Computed values

Crystal; Symmetry; experimental value; Method; Result
BaAgB3S6; Cc; -; HSE06; "electronic contribution to the dielectric constant 4.33; n 2.08; optical anisotropy Δn 0.401; reflectivity below the band gap 0.123; high-frequency polarizability α∞ 31.5 Å³ per formula unit"
Sr3LaMn2W2O12; P1; -; HSE06; "electronic contribution to the dielectric constant 4.65; n 2.16; optical anisotropy Δn 0.054; reflectivity below the band gap 0.134; high-frequency polarizability α∞ 34.2 Å³ per formula unit"
tetragonal barium dioxide; I4/mmm; refractive index = 1.85 (at 589 nm, greatest principal value); r2SCAN; "electronic contribution to the dielectric constant 3.36; ionic part of the relative permittivity 10.6; n 1.83; optical anisotropy Δn 0.069; reflectivity below the band gap 0.086; high-frequency polarizability α∞ 5.23 Å³ per formula unit"
Y3BiRu4O14; R-3m; -; HSE06; "electronic contribution to the dielectric constant 7.00; n 2.65; optical anisotropy Δn 0.158; reflectivity below the band gap 0.204; high-frequency polarizability α∞ 42.2 Å³ per formula unit"
MoO3; P63; MoO3 (Pnma): electronic permittivity = 5.31, refractive index = 2.3; HSE06; "electronic contribution to the dielectric constant 5.17; n 2.27; optical anisotropy Δn 0.121; reflectivity below the band gap 0.151; high-frequency polarizability α∞ 6.78 Å³ per formula unit"
Hg2GeSiP4; I-4; -; r2SCAN; "electronic contribution to the dielectric constant 13.1; ionic part of the relative permittivity 4.36; n 3.62; optical anisotropy Δn 0.041; reflectivity below the band gap 0.321; high-frequency polarizability α∞ 33.3 Å³ per formula unit"
BaNb2N4; Cc; -; HSE06; "electronic contribution to the dielectric constant 5.50; n 2.35; optical anisotropy Δn 0.184; reflectivity below the band gap 0.162; high-frequency polarizability α∞ 19.4 Å³ per formula unit"
alpha-vanadia; -; electronic permittivity = 4, refractive index = 2.42; r2SCAN and r2SCAN+rVV10; "electronic contribution to the dielectric constant 5.27; ionic part of the relative permittivity 12.9; n 2.29; optical anisotropy Δn 0.508; reflectivity below the band gap 0.154; high-frequency polarizability α∞ 12.1 Å³ per formula unit"
NiTeO4; P21/c; -; r2SCAN+U and HSE06; "electronic contribution to the dielectric constant 4.30; ionic part of the relative permittivity 7.06; n 2.07; optical anisotropy Δn 0.090; reflectivity below the band gap 0.122; high-frequency polarizability α∞ 8.26 Å³ per formula unit"
X2-scandium monosilicate; -; refractive index = 1.86 (monoclinic C2/c, single crystal, greatest principal value); r2SCAN; "electronic contribution to the dielectric constant 3.62; ionic part of the relative permittivity 9.71; n 1.90; optical anisotropy Δn 0.030; reflectivity below the band gap 0.097; high-frequency polarizability α∞ 10.4 Å³ per formula unit"
molybdenum(III) fluoride; R-3c; -; HSE06; "electronic contribution to the dielectric constant 2.66; n 1.63; optical anisotropy Δn 0.044; reflectivity below the band gap 0.058; high-frequency polarizability α∞ 4.83 Å³ per formula unit"
Sr2BN2Br; R-3m; -; HSE06; "electronic contribution to the dielectric constant 3.27; n 1.81; optical anisotropy Δn 0.088; reflectivity below the band gap 0.083; high-frequency polarizability α∞ 13.4 Å³ per formula unit"
CsGdZnTe3; Cmcm; -; r2SCAN+rVV10 and PBEsol; "electronic contribution to the dielectric constant 7.15; ionic part of the relative permittivity 5.15; n 2.67; optical anisotropy Δn 0.550; reflectivity below the band gap 0.208; high-frequency polarizability α∞ 34.7 Å³ per formula unit"
SrLa2O4; Fd-3m; -; HSE06; "electronic contribution to the dielectric constant 3.36; n 1.83; optical anisotropy Δn 0.000; reflectivity below the band gap 0.086; high-frequency polarizability α∞ 14.4 Å³ per formula unit"
Sr4GeP4; P-43n; -; HSE06; "electronic contribution to the dielectric constant 7.18; n 2.68; optical anisotropy Δn 0.000; reflectivity below the band gap 0.208; high-frequency polarizability α∞ 39.1 Å³ per formula unit"
Sr4GaRuO8; Cmmm; -; r2SCAN and HSE06; "electronic contribution to the dielectric constant 4.39; ionic part of the relative permittivity 15.5; n 2.10; optical anisotropy Δn 0.072; reflectivity below the band gap 0.125; high-frequency polarizability α∞ 24.1 Å³ per formula unit"